bilayer of GaSe-type GaInTe2 (Te-In-Ga-Te from the bottom) on GaSe-type GaInTe2 (Te-Ga-In-Te from the bottom) sliding from AbbA BccB to AbbA CaaC stacking, sites labeled bottom to top, uppercase for anions and lowercase for cations by LDA (remark: not checked against measurements) => second-order 2D elastic constant C11 of a single sheet 55.7 N/m, second-order 2D elastic constant C12 of a single sheet 13.8 N/m
antiparallel-stacked CdI2 bilayer (interlayer sliding, AbC AcB → AbC BaC), sites labeled bottom to top, uppercase for anions and lowercase for cations by r2SCAN+rVV10 (remark: not checked against measurements) => second-order 2D elastic constant C11 of a single sheet 30.3 N/m, second-order 2D elastic constant C12 of a single sheet 10.2 N/m
a parallel bilayer of MoSi2N4 sliding from AbBcBbA BcCaCcB to AbBcBbA CaAbAaC stacking, under a vertical pressure of 8 GPa, sites lettered from the bottom, anions in capitals by LDA (remark: not checked against measurements) => second-order 2D elastic constant C11 of a single sheet 560.1 N/m, second-order 2D elastic constant C12 of a single sheet 168.8 N/m